DFT results

Formula; Space group; System; Functional; Result
TiCoP; Pnma; (010) facet, 3.5 Å slab; HSEsol; DOS within ~0.2 eV of EF 0.618 states/eV per atom
SbVO4; Cmc21; -; r²SCAN; E_form -2.0 eV atom⁻¹
CsCuCdSeS; C2/m; -; r²SCAN; "mean shortest distance from Se to any other atom 2.259 angstrom; mean shortest distance from S to any other atom 2.144 angstrom"
Y2AlFeI2; Cm; -; GAM; magnetization M 0.2 μB per atom
FeCo3Ni4; R3m; (11-20) facet, 3.7 Å slab; GGA-PBEsol; magnetization M 1.4 μB per atom
MgSnCoF6; P312; (11-20) facet, 5.3 Å slab; r²SCAN+rVV10; maximum atom-resolved spin moment 2.610 Bohr magnetons
IrRuO4; P21/c; -; r²SCAN; average volume per atom 10 A^3/atom
Ca2YPt9; C2/m; Hf atom occupying a Ca lattice site, sublattice concentration 1/6; HSE; DOS within ~0.4 eV of EF 0.522 states/eV per atom
FrAuSe; Cmcm; -; r²SCAN+D4; E_form -0.8 eV atom⁻¹
Rh2Pt; I4/mmm; (110) facet, 9.5 Å slab; HSE; E_vac − EF 5.4 eV
BaCuCrAs2; I-4m2; (100) surface, 6.1 Å film; GGA-PBEsol; "DOS within ~0.2 eV of EF 0.423 states/eV per atom; maximum atom-resolved spin moment 2.947 Bohr magnetons"
TaCu4Zn5; P4/mmm; neutral antisite Cu on the Zn sublattice (site 1 of 3), supercell of 40 atoms; r²SCAN; DOS within ~0.4 eV of EF 0.286 states/eV per atom